First-principles data

Compound, Space group, Functional, Result, experiment
NaMnVO4, C2/c, r2SCAN+U, density 3.50 g/cm^3, -
NiAs-type barium oxide, -, r2SCAN+rVV10, density 6.30 g/cm^3; cohesive energy per atom 5.36 eV per atom, "BaO (Fm-3m): density = 5.992 g/cm³, cohesive energy = 5.0837 eV per atom (0 K)"
AgAc2O4, I4/mmm, r2SCAN+rVV10, density 9.27 g/cm^3; cohesive energy per atom 5.75 eV per atom; electronic density of states at the Fermi level N(EF) 0.13 per eV per atom, -
Li3ScCuGa3, R3m, r²SCAN, density 4.74 g/cm^3; energy above the convex hull of competing phases 26 meV atom⁻¹; electronic density of states at the Fermi level N(EF) 0.10 per eV per atom, -
LuZr2Si2, P4/mbm, r²SCAN, density 7.07 g/cm^3; cohesive energy per atom 5.83 eV per atom; electronic density of states at the Fermi level N(EF) 0.78 per eV per atom, -
SrFe2P4, I4/mmm, r²SCAN, density 4.61 g/cm^3; energy above the convex hull of competing phases 98 meV atom⁻¹; cohesive energy per atom 4.10 eV per atom; electronic density of states at the Fermi level N(EF) 0.43 per eV per atom, -
KBaOs2O6, Fm-3m, r²SCAN, density 8.71 g/cm^3; energy above the convex hull of competing phases 72 meV atom⁻¹; cohesive energy per atom 5.28 eV per atom; electronic density of states at the Fermi level N(EF) 0.26 per eV per atom, -
Mn2AsBr, P-3m1, r2SCAN+U+rVV10, density 4.85 g/cm^3, -
YMgPd, P-62m, GGA-PBE, density 5.55 g/cm^3; energy above the convex hull of competing phases -25 meV atom⁻¹; cohesive energy per atom 3.82 eV per atom; electronic density of states at the Fermi level N(EF) 0.89 per eV per atom, -
LiFeTcI6, C2, r²SCAN, density 4.98 g/cm^3; energy above the convex hull of competing phases 42 meV atom⁻¹; cohesive energy per atom 2.72 eV per atom, -
GdNiBC, P4/nmm, r²SCAN, density 8.05 g/cm^3; energy above the convex hull of competing phases -34 meV atom⁻¹; cohesive energy per atom 6.16 eV per atom; electronic density of states at the Fermi level N(EF) 0.19 per eV per atom, -
Al3O3(PO4), R3m, GGA-PBE, density 3.24 g/cm^3; energy above the convex hull of competing phases 32 meV atom⁻¹; cohesive energy per atom 6.00 eV per atom, -
L10 MnGa, P4/mmm, GGA-PBE, density 7.71 g/cm^3; energy above the convex hull of competing phases 10 meV atom⁻¹; cohesive energy per atom 3.37 eV per atom; electronic density of states at the Fermi level N(EF) 0.47 per eV per atom, -
Li2NiPb, F-43m, r²SCAN, density 7.61 g/cm^3; energy above the convex hull of competing phases 85 meV atom⁻¹; cohesive energy per atom 2.85 eV per atom; electronic density of states at the Fermi level N(EF) 0.43 per eV per atom, -
Na7Bi3O10, P-1, r2SCAN+D3, density 5.96 g/cm^3; energy above the convex hull of competing phases 32 meV atom⁻¹, -
Ba2ZrO4, P4/mmm, r2SCAN+rVV10, density 6.05 g/cm^3; cohesive energy per atom 6.55 eV per atom, -